Calculated properties

Within ωB97M-V/C-PCM//B3LYP-D4, the aqueous cleavage of the B-O bond of B(OH)F-OSi(OH)3 (a cluster model of borosilicate glass) by F⁻ with NH4⁺ (3 further explicit waters, etchant at 1 mol/L, its parts already together, associative path) (remark: this method missed its lab check; in ωB97M-V/SMD it lies below a neighboring minimum, so is no barrier from that side) is found to have a Gibbs free energy of the first transition state (B-F bond formation) relative to the separated reactants at 25 °C of 12.0 kJ/mol and a relative free energy of the second transition structure (H transfer) at 25 °C, with the sum of the isolated reactants set to zero of 33.1 kJ/mol.
Within ωB97M-V/SMD//B3LYP-D4, F⁻-induced Si–O bond scission in the SiO₂ model cluster SiF₃-OSi(OH)₃ in water (2 further explicit waters, etchant at 1 mol/L, associative path) (remark: this method missed its lab check; no saddle was found, so a constrained structure stands in for it) is found to have a Gibbs free energy of the first transition state (Si-F bond formation) relative to the separated reactants at 25 °C of 3.2 kJ/mol.
aqueous HF₂⁻ attack on the Si-H bond of Si(SiH₃)F₂-H, a cluster model of silicon, in the presence of NH₄⁺ (3 further explicit waters, etchant at 1 mol/L, its parts already together, associative path) was studied in DLPNO-CCSD(T)/CBS//B3LYP-D4 plus ωB97M-V/SMD solvation (remark: this method missed its lab check; no saddle was found, so a constrained structure stands in for it), where its Gibbs free energy of the first transition state (Si-F bond formation) relative to the separated reactants at 25 °C equals 34.2 kJ/mol.
aqueous In-P scission with H₂SO₄ as the etching species (In(OH)₂(H₂O)-PH₂ cluster for InP) (3 further explicit waters, etchant at 1 mol/L, its parts already together, a path on which the metal first binds the new group) was studied in ωB97M-V/SMD//B3LYP-D4 (remark: this method missed its lab check; includes the metal's uptake of water; the metal may hold too few waters), where its Gibbs energy at 25 °C of the hydrogen-transfer transition state TS1 with respect to the infinitely separated reactants equals -14.5 kJ/mol, its G_rel(INT1), separated-reactant reference, intact bond and no new group other than water on the metal, 25 °C equals -57.9 kJ/mol, its Gibbs free energy change ΔG on going from the separated reactants to the second TS (In–O bond formation) at 25 °C equals -23.1 kJ/mol and its free energy of the third transition state (In-P bond breaking) with respect to the isolated reactants at 25 °C equals -47.8 kJ/mol.
the Ge-Ge bond rupture of GeH-Ge under attack by HF₂⁻ in aqueous solution, at a corner of a ten-atom cage of germanium with H caps, as on a (111) face (cluster model) (3 further explicit waters, etchant at 1 mol/L, direct path with no adduct) was studied in r²SCAN-D4/SMD//B3LYP-D4 (remark: this method missed its lab check; no saddle was found, so a constrained structure stands in for it), where its relative Gibbs energy of transition state 1 with respect to the separated reactants, Ge-F bond forming, Ge-Ge bond breaking and 2 H transfers, at 25 °C equals 150.2 kJ/mol.
the aqueous cleavage of the Ge-Si bond of GeH3-SiH3 (a cluster model of SiGe) by NH2O⁻ (3 further explicit waters, etchant at 1 mol/L, direct path with no adduct) was studied in DLPNO-CCSD(T)/CBS//B3LYP-D4 plus ωB97M-V/SMD solvation (remark: this method missed its lab check; no saddle was found, so a constrained structure stands in for it), where its relative Gibbs free energy of TS1 (Ge-O bond making, Ge-Si bond breaking, 25 °C, separated reactants = 0) equals 110.1 kJ/mol.
Within PBE0-D3(BJ)/SMD//B3LYP-D4, the rupture of the Ge–N linkage of GeF₃-NH₂, a molecular model of the oxidised germanium nitride surface, by the F⁻ anion in aqueous medium (3 further explicit waters, etchant at 1 mol/L, associative path) (remark: this method missed its lab check; no saddle was found, so a constrained structure stands in for it) is found to have a Gibbs free energy of the first transition state (Ge-O bond formation) relative to the separated reactants at 25 °C of 28.6 kJ/mol.
Within ωB97M-V/SMD//B3LYP-D4, F⁻-induced Ga–N bond scission in the GaN model cluster Ga(OH)₂(H₂O)-NHGa(OH)₂(H₂O) in water (3 further explicit waters, etchant at 1 mol/L, a path on which the metal first binds the new group) (remark: this method missed its lab check; includes the metal's uptake of water; the metal may hold too few waters; forms with a further bridge, which can be much lower, were left out) is found to have a Gibbs free energy of the first transition state (Ga-F bond formation) relative to the separated reactants at 25 °C of 16.7 kJ/mol.
cleavage of the Si(OH)F-Si back bond (the Si-Si bond) by aqueous F⁻ and NH₄⁺ on an edge of a ten-atom Si cluster capped with H, representing a Si(100) face (3 further explicit waters, etchant at 1 mol/L, its parts already together, associative path) was studied in r²SCAN-D4/SMD//B3LYP-D4 (remark: this method missed its lab check; in ωB97M-V/SMD it lies below a neighboring minimum, so is no barrier from that side), where its Gibbs free energy of the first transition state (Si-F bond formation) relative to the separated reactants at 25 °C equals 18.3 kJ/mol.
the aqueous oxidation of the Si-Si bond of SiH(SiH3)2-SiH3 (a cluster model of silicon) by H2O2 (4 further explicit waters, etchant at 1 mol/L, multistep oxidation) was studied in ωB97M-V/C-PCM//B3LYP-D4 (remark: this method missed its lab check; no saddle was found, so a constrained structure stands in for it), where its Gibbs free energy of the first transition state (Si-O bond formation) relative to the separated reactants at 25 °C equals 111.7 kJ/mol.
Within ωB97M-V/SMD//B3LYP-D4, the aqueous cleavage of the Ge-H bond of GeH2(SiH3)-H (a cluster model of SiGe) by OH⁻ with N(CH3)4⁺ (3 further explicit waters, etchant at 1 mol/L, its parts already together, direct path with no adduct) (remark: this method missed its lab check; no saddle was found, so a constrained structure stands in for it) is found to have a relative Gibbs free energy of TS1 (Ge-O bond making, Ge-H bond breaking, 25 °C, separated reactants = 0) of 115.4 kJ/mol.
Within LC-ωPBE-D3(BJ)/SMD//B3LYP-D4, the aqueous Si-Si bond oxidation reaction Si(SiH₃)(OH)₂-SiH₃ + H₂O₂ (cluster model of silicon) (4 further explicit waters, etchant at 1 mol/L, multistep oxidation) (remark: this method missed its lab check; in ωB97M-V/SMD it lies below a neighboring minimum, so is no barrier from that side) is found to have a Gibbs energy of activation for TS1 measured from the separated reactants (Si-O formation and H transfer, 25 °C) of 68.9 kJ/mol.
Within r²SCAN-D4/SMD//B3LYP-D4, water-induced Si–O bond scission in aqueous Si(OH)₃-OSi(OH)₃ (a molecular model of SiO₂) (6 further explicit waters, in pure water, associative path) (remark: this method missed its lab check; in ωB97M-V/SMD it lies below a neighboring minimum, so is no barrier from that side) is found to have a Gibbs free energy of the first transition state (Si-O bond formation) relative to the separated reactants at 25 °C of 32.6 kJ/mol, a relative free energy of the second transition structure (H transfer) at 25 °C, with the sum of the isolated reactants set to zero of 44.7 kJ/mol, a relative Gibbs energy of the third transition state (hydrogen transfer, 25 °C, separated reactants = 0) of 48.3 kJ/mol and a relative Gibbs energy of TS4 (Si-O bond breaking, 25 °C, separated reactants set to zero) of 52.9 kJ/mol.
the aqueous cleavage of the Si-O bond of Si(OSiH3)2(O⁻)-OSiH3 (a cluster model of SiO2 in an alkali) by acid hydrolysis with H3O⁺ (3 further explicit waters, etchant at 1 mol/L, associative path) was studied in r²SCAN-D4/SMD//B3LYP-D4 (remark: this method missed its lab check; in ωB97M-V/SMD it lies below a neighboring minimum, so is no barrier from that side), where its Gibbs free energy of the first transition state (Si-O bond formation) relative to the separated reactants at 25 °C equals -11.9 kJ/mol, its relative free energy of the second transition structure (H transfer) at 25 °C, with the sum of the isolated reactants set to zero equals -0.4 kJ/mol and its relative Gibbs energy of the third transition state (hydrogen transfer, 25 °C, separated reactants = 0) equals -0.9 kJ/mol.
Within LC-ωPBE-D3(BJ)/SMD//B3LYP-D4, the aqueous oxidation of the Si-P bond of SiH2(OH)-PH2 (a cluster model of phosphorus-doped silicon) by peracetic acid with HF (3 further explicit waters, etchant at 1 mol/L, its parts already together, multistep oxidation) (remark: this method missed its lab check; in ωB97M-V/SMD it lies below a neighboring minimum, so is no barrier from that side) is found to have a Gibbs energy of activation for TS1 measured from the separated reactants (Si-O formation and H transfer, 25 °C) of 51.1 kJ/mol.
Within r²SCAN-D4/SMD//B3LYP-D4, F⁻-induced Si–O bond scission in the SiO₂ model cluster SiF₃-OSiH₃ in water (6 further explicit waters, etchant at 1 mol/L, associative path) (remark: this method missed its lab check; no saddle was found, so a constrained structure stands in for it) is found to have a Gibbs free energy of the first transition state (Si-F bond formation) relative to the separated reactants at 25 °C of 15.7 kJ/mol.
the aqueous cleavage of the Si-Br bond of Si(SiH3)3-Br (a cluster model of silicon after a halogen's etch) by HO2⁻ (keeping its O-O bond) (3 further explicit waters, etchant at 1 mol/L, associative path) was studied in PBE0-D3(BJ)/SMD//B3LYP-D4 (remark: this method missed its lab check; no saddle was found, so a constrained structure stands in for it), where its Gibbs free energy of the first transition state (Si-O bond formation) relative to the separated reactants at 25 °C equals 25.3 kJ/mol and its Gibbs free energy of TS2 (Si–Br bond cleavage) relative to the separated reactants at 25 °C equals -52.5 kJ/mol.
the aqueous cleavage of the Hf-O bond of Hf(OH)3-OTi(OH)3 (a cluster model of doped or mixed HfO2) by H3PO4 (3 further explicit waters, etchant at 1 mol/L, a path on which the metal first binds the new group) was studied in r²SCAN-D4/SMD//B3LYP-D4 (remark: this method missed its lab check; includes the metal's uptake of water; the metal may hold too few waters; forms with a further bridge, which can be much lower, were left out), where its Gibbs free energy of the first transition state (Hf-O bond formation) relative to the separated reactants at 25 °C equals -47.9 kJ/mol, its relative free energy of the second transition structure (H transfer) at 25 °C, with the sum of the isolated reactants set to zero equals -72.9 kJ/mol, its relative Gibbs energy ΔG of INT2 (bond uncleaved, incoming non-water group bound to the metal, 25 °C, separated reactants as zero) equals -92.0 kJ/mol and its free energy of the third transition state (Hf-O bond breaking) with respect to the isolated reactants at 25 °C equals -37.1 kJ/mol.
HO₂⁻ attack on the Ta-N bond of TaO(OH)₂-NHTaO(OH)₂ in water, with the O-O bond of HO₂⁻ kept intact (cluster model of an oxidised Ta nitride surface) (3 further explicit waters, etchant at 1 mol/L, a path on which the metal first binds the new group) was studied in r²SCAN-D4/SMD//B3LYP-D4 (remark: this method missed its lab check; includes the metal's uptake of water; the metal may hold too few waters; forms with a further bridge, which can be much lower, were left out), where its Gibbs free energy of the first transition state (Ta-O bond formation) relative to the separated reactants at 25 °C equals -137.3 kJ/mol, its G(first intermediate) − G(separated reactants) at 25 °C (intermediate with the bond intact and a new non-water group on the metal) equals -162.9 kJ/mol, its relative free energy of the second transition structure (H transfer) at 25 °C, with the sum of the isolated reactants set to zero equals -157.1 kJ/mol, its relative Gibbs energy ΔG of INT2 (bond uncleaved, incoming non-water group bound to the metal, 25 °C, separated reactants as zero) equals -195.3 kJ/mol and its ΔG(separated reactants → Int3, 25 °C) with the bond unbroken and a new metal-bound group other than H₂O equals -207.5 kJ/mol.
Within ωB97M-V/SMD//B3LYP-D4, the reaction of neutral HF with SiF₃-CF₃ in water that breaks the Si-C bond (cluster model of an as-made or post-plasma low-k film) (3 further explicit waters, etchant at 1 mol/L, associative path) (remark: this method missed its lab check; no saddle was found, so a constrained structure stands in for it; in ωB97M-V/SMD it lies below a neighboring minimum, so is no barrier from that side) is found to have a free energy of activation from the separated reactants to the first transition state at 25 °C (Si–F bond formation with 2 hydrogen transfers) of 30.9 kJ/mol.
Within ωB97M-V/C-PCM//B3LYP-D4, acetolysis of the Si-N bond of the silicon nitride cluster model SiF₃-N(SiH₃)₂ by acetic acid in aqueous solution (3 further explicit waters, etchant at 1 mol/L, associative path) (remark: this method missed its lab check; no saddle was found, so a constrained structure stands in for it) is found to have a Gibbs free energy of the first transition state (Si-O bond formation) relative to the separated reactants at 25 °C of 40.1 kJ/mol.
Within r²SCAN-D4/SMD//B3LYP-D4, F⁻-induced Ge–Si bond scission in the SiGe model cluster GeH₂(SiH₃)-SiH₃ in water (6 further explicit waters, etchant at 1 mol/L, direct path with no adduct) (remark: this method missed its lab check; no saddle was found, so a constrained structure stands in for it) is found to have a relative Gibbs free energy of TS1 (Ge-F bond making, Ge-Si bond breaking, 25 °C, separated reactants = 0) of 166.6 kJ/mol and a Gibbs free energy change ΔG on going from the separated reactants to the second TS (Ge–O bond formation) at 25 °C of 169.9 kJ/mol.
Within PBE0-D3(BJ)/SMD//B3LYP-D4, Ge-Ge bond oxidation by aqueous peracetic acid (Ge cluster model Ge(GeH₃)(OH)₂-GeH₃) (3 further explicit waters, etchant at 1 mol/L, multistep oxidation) (remark: this method missed its lab check) is found to have a Gibbs energy of activation for TS1 measured from the separated reactants (Ge-O formation and H transfer, 25 °C) of 70.5 kJ/mol, a ΔG(INT) vs. separated reactants (adduct, 25 °C) of 33.0 kJ/mol and a ΔG(TS2) vs. separated reactants, 2 Ge–O bonds forming, Ge–Ge breaking, O–O breaking, T = 25 °C of 83.9 kJ/mol.
the acidic hydrolysis of Si(OH)₃-OH at the Si-O bond by H₃O⁺ in aqueous solution (4 further explicit waters, etchant at 1 mol/L, associative path) was studied in r²SCAN-D4/SMD//B3LYP-D4 (remark: this method missed its lab check; in ωB97M-V/SMD it lies below a neighboring minimum, so is no barrier from that side; probably too high, as the hydronium must stay beside the bond), where its Gibbs energy of activation for TS1 measured from the separated reactants (Si-O formation and H transfer, 25 °C) equals 56.4 kJ/mol.